| Compound | Space group | Case | Functional | Remark | Result |
|---|---|---|---|---|---|
| Pt₂RhSb | P4/mmm, no. 123 | (101) slab, terminated by PtRh over PtSb | r²SCAN | - | WF 4.60 eV |
| CrVO4-type indium orthophosphate | Cmcm, no. 63 | (010) slab, terminated by a half layer of In over 2 O | r²SCAN | - | vertical relaxation of surface indium (negative towards the centre of the slab) -1.43 angstrom |
| Ag₂Al₂TeSe₃ | C2, no. 5 | (110) slab, terminated by Te over Al, from the bulk band edges | HSE | - | VBM depth below vacuum 6.20 eV |
| Hf2TiN2 | C2/m | - | r²SCAN | - | volume 13.0 Å^3/atom |
| Ba₆Ga₅N | R3̄c, no. 167 | (0001) slab, terminated by a half layer of N over Ga | r²SCAN | - | WF 2.40 eV |
| monoclinic zirconium(IV) oxide | - | hydrogen-fluorine pair (Hᵢ–Fᵢ) | PBE0 | F_i–H_i can rearrange into a lower defect; the host may rearrange around F_i(0); F_i can rearrange into a lower defect | pair binding energy for Fᵢ⁰ + Hᵢ⁺ ⇌ (Fᵢ–Hᵢ)⁺ (positive = bound) 0.29 eV |
| RbSb₂ | C2/m, no. 12 | nitrogen incorporated on the antimony sublattice (N_Sb), site multiplicity 4, Wyckoff letter i, coordinates 0.1, 0, 0.61 | r²SCAN+rVV10 with HSE06 band edges | further charges may be stable | (0/2-) thermodynamic transition level above the valence band edge 0.85 eV; (0/2-) thermodynamic transition level below the conduction band edge 0.03 eV |
| LaAuGe | P63mc | (10-12) surface, ending in half a plane of Au over Ge and 2 La | r²SCAN | - | WF 3.19 eV |
| Hf₀.₇₅Ti₂.₂₅Ni₂₀B₆ | Fm3̄m, no. 225 | substitutionally disordered alloy | r²SCAN | - | formation energy per atom -0.43 eV per atom |
| stibnite-type BiSbSe₃ | - | fluorine incorporated on the selenium sublattice (F_Se), Wyckoff 4c, x = 0.37, y = 0.25, z = 0.56, in the chemical potential limit that most favors the defect | r²SCAN+rVV10 with HSE06 band edges | further charges may be stable | defect formation energy E^f for a mid-gap Fermi level 0.35 eV |
| Sr₂In₂O₅ | C2/m, no. 12 | strontium self-interstitial (Srᵢ) | r²SCAN with HSE06 band edges | further charges may be stable | number of unpaired electrons in the +2 charge state 0.00; number of unpaired electrons in the +1 charge state 1 |
| BaGa(BO₃)F₂ | P6₃/m, no. 176 | antisite oxygen on the fluorine sublattice (O_F) | HSE | - | (2+/+) thermodynamic transition level above the valence band edge 0.15 eV; (2+/+) thermodynamic transition level below the conduction band edge 7.06 eV; (+/0) thermodynamic transition level above the valence band edge 1.87 eV; (+/0) thermodynamic transition level below the conduction band edge 5.34 eV; (0/-) thermodynamic transition level above the valence band edge 2.73 eV; (0/-) thermodynamic transition level below the conduction band edge 4.48 eV |